Within r2SCAN with HSE06 band edges, interstitial O in HfZr3O8 in I-42m (in the growth that favours it most) (remark: further charges may be stable) is found to have a formation energy for E$_{F}$ in the middle of the band gap of 1.66 eV.

Within r2SCAN with HSE06 band edges, substitutional N on the Se site (NSe) in Cs$_{3}$B$_{6}$H$_{12}$Se$_{4}$Br in P6$_{3}$mc (6c site (0.23, 0.77, 0.6), in equilibrium with the host's decomposition products) is found to have a formation energy for E$_{F}$ in the middle of the band gap of 1.77 eV.

Within r2SCAN with HSE06 band edges, N on S's site in CuGePS in R3m (in the growth that favours it most) is found to have a formation energy for E$_{F}$ in the middle of the band gap of 2.30 eV.

Substitutional C on the As site (CAs) in Zn$_{2}$Sn$_{2}$AsP$_{3}$ in C2 (at the allowed chemical potentials that minimize its formation energy) was studied in r2SCAN with HSE06 band edges, where its formation energy for E$_{F}$ in the middle of the band gap equals 2.33 eV.

A Ca vacancy (VCa) in monoclinic CaGe$_{2}$O$_{5}$ (at the allowed chemical potentials that minimize its formation energy) was studied in r2SCAN with HSE06 band edges, where its formation energy for E$_{F}$ in the middle of the band gap equals 2.20 eV.

Within r2SCAN with HSE06 band edges, a Cu vacancy (VCu) in α-BaCu$_{2}$Se$_{2}$ (Wyckoff position 4c at (0.06, 0.25, 0.89), growth conditions giving the defect its lowest formation energy) is found to have a formation energy for E$_{F}$ in the middle of the band gap of -0.41 eV.

Substitutional Mg on the Al site (MgAl) in defect chalcopyrite ZnAl$_{2}$Se$_{4}$ (2b site (0, 0, 0.5), under growth conditions most favorable to the defect) was studied in r2SCAN with HSE06 band edges (remark: further charges may be stable), where its formation energy for E$_{F}$ in the middle of the band gap equals 0.25 eV.

Within r2SCAN with HSE06 band edges, substitutional P on the C site (PC) in 24R-SiC (3a site at x = 0, y = 0, z = 0.11, growth conditions giving the lowest defect formation energy) is found to have a formation energy for E$_{F}$ in the middle of the band gap of 1.23 eV.

Within r2SCAN with HSE06 band edges, a Sr vacancy (VSr) in double perovskite Sr$_{2}$InNbO$_{6}$ in P2$_{1}$/c (at the allowed chemical potentials that minimize its formation energy) is found to have a formation energy for E$_{F}$ in the middle of the band gap of 0.93 eV.

Within r2SCAN with HSE06 band edges, antisite Al on the Ga sublattice (AlGa) in GaAl$_{2}$N$_{3}$ in Cm (2a site at x = 0, y = 0, z = 0, growth conditions giving the lowest defect formation energy) (remark: Its formation energy is below zero at every Fermi level, so either the crystal takes up this defect in bulk, or a competing phase that would limit it isn't listed) is found to have a formation energy for E$_{F}$ in the middle of the band gap of -0.11 eV.

A H interstitial (H$_\text{i}$) in Cs$_{3}$Pr$_{2}$PmS$_{6}$ in C2/m (at the allowed chemical potentials that minimize its formation energy) was studied in r2SCAN+rVV10 with HSE06 band edges, where its formation energy for E$_{F}$ in the middle of the band gap equals 1.30 eV.

A K vacancy (VK) in KTP-type KGeO(PO$_{4}$) (4a site at x = 0.11, y = 0.19, z = 0, growth conditions giving the lowest defect formation energy) was studied in r2SCAN with HSE06 band edges (remark: further charges may be stable), where its formation energy for E$_{F}$ in the middle of the band gap equals 0.04 eV.